First-principles data

formula, space group, system, functional, remark, result
alpha-cristobalite SiO2 (101) surface carrying 4.9 × 10¹⁴ single silanols/cm², -, "band of the Si-O stretch of OH bonded to Si (mixed with the bend of OH bonded to Si; motion of the slab's own bonds; the lower in wavenumber of 2 such; 2 modes per cell) at the reacting site after the step O-H* + MoOCl4 → O-MoOCl3* + HCl, 1.6 nm² supercell", rev-vdW-DF2, "not checked against measurements; the product may have lower forms; less sure, as it couples to atoms that were held", infrared intensity per cell for polarization perpendicular to the surface 58 km/mol
β-ZrF4(100) plus one ZrF4 formula unit, -, "ligand transfer F* + HI → I* + HF, which hands I to the added Zr atom (originally bonded to 6 F), surface unit cell of 1.54 nm²", r2SCAN+rVV10, this method missed its lab check on barriers, intrinsic activation energy (relative to the adsorbed reactant) 0.35 eV; ETS − E_separated reactants 0.00 eV; reverse reaction barrier with the products still adsorbed 0.19 eV; largest cumulative energy rise from any state to a later one on the reaction and desorption pathway 0.75 eV
"AlN with dual cation substitution by In (16.7%) and Y (16.7%) in the layered-hexagonal (h-BN-type) phase, layers held planar", -, "unstressed, disorder represented by a single Al32In8Y8N48 quasirandom cell", DFT-LDA, not checked against measurements, unit-cell edge length a 3.455 Å; lattice parameter c 4.443 Å
zincite (zinc oxide), -, "As on the O site (As_O), total magnetization (μB): 1 for q = +2, 2 for q = +1, metastable minimum for q = +2", DFT (r2SCAN), one charge is never the lowest (negative U); one charge would lose its carrier to a band; such energies were too low in their lab check, "Eem for electron capture at q = +2 (vertical, if radiative) 1.10 eV; vertical optical transition energy for hole ionization at q = +2 0.16 eV"
bare (111) surface of cubic bixbyite In2O3, -, "O atom (bonded to H and C, and to In of the surface; donating an H bond to O) of intact adsorbed iPrOH, 0.56 nm⁻² coverage", HSE06 ΔSCF on r2SCAN+rVV10 geometries, not checked against measurements, O 1s core-level shift (CLS) vs. O bonded to H and C in gas-phase iPrOH -0.60 eV
w-aluminum nitride, -, "Mg–Mg complex (Mg_Al–Mg_Al), charge +1, spin 3/2, about C1 symmetry, nucleus: Al with 4 N at 1.86 to 1.91 Å, 3.74 Å from the atom with the most spin", PBEsol on HSE06 geometries, not a gapped ground state in this method, ²⁷Al nuclear quadrupole coupling constant (NQCC) 3.63 MHz; ∫(ρ↑ − ρ↓) dV over the atom's Voronoi cell 0.002 electrons
(CH3)2NNH2 adsorbed on the (111) surface of Ir precovered with 2.5 Me-amd per nm², -, "1.61 nm² cell, Me-amd: N,N'-dimethylacetamidinate", optB88-vdW//rev-vdW-DF2, the same calculation in rev-vdW-DF2 missed its lab check on clean surfaces; the clean surface's cell may differ in width, adsorption energy penalty vs. the clean surface (positive = weaker binding) 0.69 eV
SiO2 on (001)-oriented Si, -, O atom (bonded to 1 H at 1.00 Å and 1 Si at 1.59 Å with an angle of 117°; 3.3 Å from the defect's centre; 4.0 Å into the amorphous SiO2 from the interface) at a Si dangling bond (backed by three O) with added S (charge -1; 2.9 Å into the amorphous SiO2 from the interface) in a stack, r2SCAN ΔSCF on HSE06 geometries, atoms' shifts narrowly missed their lab check; one small model of the interface, ΔEB(O 1s) referenced to the average line position inside the a-SiO2 layer without the defect -1.79 eV
Al2SiO5 in the amorphous state, -, "reaction Al-O + HBr → Al-Br + H-O of one molecule with one Al-O bond, for one 1.81 Å Al–O linkage taken as typical, its target Al having 4 bonds to O and its leaving O bridging 3 Al at 110° and 115° to the linkage, computed before adding the molecule", r2SCAN+rVV10, a learned potential made the glass, q_Bader(attacked Al) 2.49 e; Bader charge q(O) of the leaving atom -1.66 e
(001)-oriented polar orthorhombic ZrO2 (space group Pca2_1) between short-circuited (110)-oriented platinum electrodes, -, "8-cation-layer monodomain film, abrupt interfaces, face-centered cubic platinum strained to match, cubic fluorite as the polarization reference", r2SCAN+rVV10, not checked against measurements, minimum principal strain of the electrode matched to the film (tensile positive) -5.3 %; algebraically larger principal strain of the electrode made commensurate with the film (compression negative) -3.6 %
"bare θ-TaN(0001), ending in Ta", -, "Mo atom (in Cl2Mo; bonded to 2 Cl, and to 3 Ta of the surface) of reacted MoCl5 (split into Cl2Mo (on Ta) and 3 × Cl (on Ta)), 1.12 nm⁻² coverage", RPBE ΔSCF on r2SCAN+rVV10 geometries, "not checked against measurements; the surface is metastable, as it has a lower form; other products may be lower; less sure for a transition metal in a compound", Mo 3d5/2 core-level shift vs. Mo bonded to 6 C in gaseous molybdenum hexacarbonyl (adsorbate-free surface work function added) -2.53 eV
the aqueous cleavage of the Si-O bond of Si(CH2CH2CF3)(OH)2-OSiH3 (a cluster model of a low-k film or a silane's monolayer) by H3PO4, -, "3 further explicit waters, etchant at 1 mol/L, associative path", PBE0-D3(BJ)/SMD//B3LYP-D4, this method missed its lab check; a lower path may exist, "effective activation Gibbs energy at 25 °C (maximum rise above the lowest preceding minimum, reactants included) 77.7 kJ/mol; log₁₀(k_TST/s⁻¹) per bond (25 °C, [etchant] = 1 M) -0.8"
amorphous ternary oxide containing indium and gallium in a mole ratio of 2 to 1, -, "O atom (neighbours Ga at 1.92 Å (which has 5 O), In at 2.12 Å (6 O), In at 2.17 Å (5 O)), quenched structure 7, no defects, broadening of 1 eV, energy axis shifted so the ZnO peak matches experiment", r2SCAN with a full core hole, such values missed their lab check; a learned potential made the glass, O K-edge XANES onset energy at σ = 0.25 Mb 531.32 eV; center of gravity of the O K-edge absorption from 528 to 548 eV 538.60 eV; 1st peak energy in O K-XANES (of 4 peaks) 533.5 eV; energy of the 2nd of 4 peaks in the O K-edge XANES 536.7 eV; O K-edge absorption peak energy (3rd of 4 peaks) 540.7 eV; O K-edge NEXAFS peak position (4th of 4) 546.8 eV
amorphous ternary oxide containing indium and gallium in a mole ratio of 1 to 5, -, "Ga atom (bonded to 5 O at 1.87 to 2.11 Å), pristine, quenched model 6", HSE06 on r2SCAN geometries, such values missed their lab check; a learned potential made the glass, ⁷¹Ga C_Q 13.5 MHz
gaseous PbS, -, name: lead monosulfide, binary-encounter-Bethe (BEB) theory on G0W0 levels//ωB97X-D3(BJ), "not checked against measurements; too low, as an outer core shell is left out", total EI cross section (70 eV) 9.12 Å²; total EI cross section (100 eV) 8.16 Å²; total EI cross section (200 eV) 5.75 Å²; total EI cross section (500 eV) 3.08 Å²; total EI cross section (1000 eV) 1.80 Å²
reaction 3/2 Al(C2H5)3(g) + IrCl(CO)3(g) → IrAl(s) + 1/2 Al(C2H5)Cl2(g) + 2 C2H4(g) + 2 C2H6(g) + 3 CO(g), -, -, optB88-vdW//rev-vdW-DF2, "this method missed its lab check, putting depositions too far uphill", reaction energy from total electronic energies -0.67 eV; Gibbs free energy change at 200 °C for gaseous reactants and products each at 1 bar -3.95 eV; Gibbs free energy change at 300 °C for gaseous reactants and products each at 1 bar -4.58 eV; Gibbs free energy change at 400 °C for gaseous reactants and products each at 1 bar -5.20 eV
niobium arsenide (NbAs), I41md, "free-standing 1.13 nm thick (112) film, 10 atomic layers thick, inequivalent surfaces, Nb-terminated top covered by an ordered hydrogen overlayer at 3.2 atoms nm⁻²", RPBE on rescaled r2SCAN geometries, this method missed its lab check on elements' work functions, (Φ_top + Φ_bottom)/2 4.08 eV
Ag at the Ru(0001)/N-terminated WC-type TaN(0001) coincidence interface, -, "solute coverage 1 atom per 1.01 nm², 16:13 coincidence cell, 13.9° rotation, TaN strained 2.2% and 2.2%", RPBE, "the same calculation in r2SCAN missed its lab check; an idealized interface, with no sites tried inside the TaN; the fracture surfaces are metastable", "change in ideal work of separation per segregant atom, Rice-Wang thermodynamic model, segregant on the TaN fracture surface (negative if embrittling) -0.93 eV"
InN (P63mc) at a doping level of 2.0×10²¹ cm⁻³ (6.25% substitution of In by C), -, "neutral dopant superlattice, lattice fixed at the undoped r2SCAN value, Cs site, without SOC", TASK on r2SCAN geometries, not checked against measurements; the host is distorted throughout the cell, penetration of the Fermi level into the rigid conduction band of the undoped host filled with as many electrons 2.061 eV; rigid-band DOS at EF of the host at the same n-type carrier concentration 2.7e+21 per eV per cm³
amorphous phase of In-Ga-Zn-O with 1:1:4 cation stoichiometry, -, "Zn atom (neighbours O at 1.93, 1.93 and 2.08 Å; nearest metal Zn at 2.64 Å; 1.68 Å from the defect) with the most spin in its sphere at an O vacancy with one H 2.3 Å away (charge 0; as H on metal; the missing O was bonded to 1 In and 3 Zn; the metals nearest to the vacant site are Zn at 1.7 Å, Zn at 1.8 Å, Zn at 1.8 Å, In at 2.3 Å and Ga at 3.6 Å)", LAK on r2SCAN geometries, not checked against measurements; a learned potential made the glass; it may ionize in a larger cell; the isotropic part lacks core polarization; this form is never the stable one in HSE06, A_iso(⁶⁷Zn) 213 MHz; ⁶⁷Zn HFC tensor principal value of least magnitude 198 MHz; ⁶⁷Zn hyperfine principal value (intermediate in magnitude) 204 MHz; largest-magnitude ⁶⁷Zn A-tensor principal component 236 MHz
hydroxylated α-Al2O3(0001) surface with 15.3 nm⁻² of bridging OH, -, "reaction O-H* + Si(OMe)4 → O-Si(OMe)3* + MeOH (first ligand exchange), 1.37 nm² surface cell", r2SCAN+rVV10, this method missed its lab check on barriers, "Ea (from the adsorbed state) 0.74 eV; barrier height measured from the separated reactants -0.14 eV; E(TS) − E(adsorbed products) 1.10 eV; overall barrier Eb (biggest climb from any state to a downstream state, up to and including desorption) 0.75 eV"
formation of Mo(PF3)4* and P* from MoP(PF3)4* on the Mo/N-terminated β-Mo2N(001) slab, -, -, r2SCAN+rVV10//rev-vdW-DF2, "the same calculation in rev-vdW-DF2 missed its lab check; a pose with a barely broken bond is lower; only an estimate, as no saddle converged", activation energy from the adsorbed reactant 0.01 eV
4H-SiC, P63mc, "Mo on Si's site, 4H polytype, charge +1, spin 1/2, on the quasi-cubic site of Si, about Cs symmetry, nucleus: C with 3 Si at 1.88 to 1.91 Å and 1 Mo at 1.98 Å, 1.98 Å from the atom with the most spin, mean of 2 alike", r2SCAN on HSE06 geometries, in a test radical the isotropic part was over 25% off the all-electron value, carbon-13 contact hyperfine coupling -9.75 MHz; ¹³C anisotropic hyperfine parameter b (A∥ = a + 2b) 1.97 MHz
wurtzite beryllium oxide, P63mc, "C on the Be site (C_Be), q = -2, C relaxed off-site to a vacancy–interstitial-like geometry, no electron–phonon scattering, defect density 1e20 cm⁻³", r2SCAN + T-matrix and Boltzmann transport, this method missed its lab check on dopants that give free carriers; the defect's scattering is probably a little low, lattice thermal conductivity perpendicular to the c axis at 300 K 121 W/m·K; lattice thermal conductivity along the c axis at 300 K 122 W/m·K
bare β-Ga2O3(010) slab, -, "etch step COF2(g) → COF (on 1 Ga and 1 O) + F (on 2 Ga), with the surface's Ga-O parted (COF2 breaking its C-F bond), 1.37 nm² supercell", r2SCAN+rVV10, "the surface is metastable, as it has a lower form", "highest occupied level of the slab relative to the vacuum level before reaction -6.44 eV; position of the slab's lowest empty level prior to reaction, with the vacuum level set to zero -4.57 eV; outward supercell dipole with surface-bound products minus that of the starting surface 0.03 e Å"
decomposition of SiH3Cl* to SiH3* + Cl* over Ni/Si-terminated NiSi(111) in the presence of coadsorbed CO (8.6 nm⁻²), -, 1.16 nm² surface supercell, harmonic transition-state theory on RPBE//rev-vdW-DF2, "the surface itself rearranges; the barrier may be too high, as the path starts above the reactants' lowest state; the layer rearranges into a higher form than its reference, and a lower one may exist; the reactant is unbound in this method, so this means little", log10 of the forward rate constant in s⁻¹ at 200 °C -13.3; log10 of the forward rate constant in s⁻¹ at 300 °C -9.0; log10 of the forward rate constant in s⁻¹ at 400 °C -6.0
bare Au(111), -, "ordered monolayer of the carboxylic acid C12H24O2 (R-COOH → RCOO* + ½ H2, R = undecyl), 5.49 molecules per nm², 2 per cell", rev-vdW-DF2, this kind of calculation missed its lab check; such changes were mostly too negative; without the herringbone reconstruction, work-function modification Δϕ due to the coating -0.95 eV
rhombohedral YOF, R-3m, Ni on Y's site, DD-RSH-CAM, this method missed its lab check on levels, ZPL energy for electron capture by the 0 charge state 5.75 eV; Franck–Condon shift for electron capture at charge 0 1.88 eV; average phonon energy ⟨ħω⟩ for electron trapping at a defect of charge 0 71 meV; lower bound to the Huang-Rhys S factor for electron capture at a centre in charge state 0 26.5; classical energy barrier to non-radiative electron capture by the defect in charge state 0 1.99 eV; emission peak energy for radiative electron capture in charge state 0 3.87 eV
diamond-cubic Ge, Fd-3m, "Bi on Ge's site next to C on Ge's site, at the measured lattice, charge -1, atom: Ge with 1 C at 1.98 Å and 3 Ge at 2.43 to 2.52 Å, 2.0 Å from the defect", HSE06 ΔSCF on r2SCAN geometries, such values missed their lab check; one k-point can split like atoms by about 0.3 eV, Ge 2p XPS chemical shift relative to the defect-free host -0.03 eV
amorphous Ga-Zn oxide (Ga:Zn = 1:1), -, "O atom (neighbours Ga at 1.84 Å (which has 4 O), Ga at 1.90 Å (4 O), Ga at 1.91 Å (4 O); 2.87 Å from the defect) at an O vacancy holding one H (charge +1; as H on metal; the missing O was bonded to 1 Ga and 2 Zn; nearest metals Zn at 1.6 Å, Zn at 1.9 Å, Ga at 2.8 Å, Ga at 3.2 Å and Ga at 3.4 Å)", DFT (r2SCAN), such values missed their lab check; a learned potential made the glass; includes a lasting rearrangement of the glass, ¹⁷O QCC (C_Q) 5.84 MHz; EFG tensor asymmetry 0.50
titanium aluminide (TiAl), P4/mmm, "free-standing 1.39 nm thick (111) film, 6-atomic-layer film at 300 K, current flow parallel to [1-10], indexed in the four-atom cell setting", DFT (r2SCAN), "not checked against measurements; a lower magnetic state may have been missed; magnetic here, unlike the bulk, perhaps spuriously", ballistic electrical conductance per unit width with a rigid -0.2 eV shift of the Fermi level 9.82 G₀/nm; ballistic electrical conductance per unit width with a rigid -0.1 eV shift of the Fermi level 9.08 G₀/nm; ballistic electrical conductance per unit width with a rigid +0.1 eV shift of the Fermi level 9.08 G₀/nm; ballistic electrical conductance per unit width with a rigid +0.2 eV shift of the Fermi level 8.52 G₀/nm
amorphous phase of In-Ga-Zn-O with 1:3:6 cation stoichiometry, -, "Ga atom (bonded to 5 O; 3.61 Å from the defect) at an O vacancy holding two H (charge 0; as two H on metals; the missing O was bonded to 2 Ga and 1 Zn; nearest metals Ga at 1.8 Å, Ga at 1.9 Å, Zn at 2.5 Å, Ga at 2.6 Å and Zn at 3.2 Å)", HSE06 on r2SCAN geometries, such values missed their lab check; a learned potential made the glass, ⁷¹Ga C_Q -16.6 MHz